Calculations on Bi6GeTe10 in R-3m with r2SCAN+rVV10 yield a phonon cutoff frequency of 152 cm⁻¹ and a largest gap in the vibrational density of states (VDOS) of 0 cm⁻¹.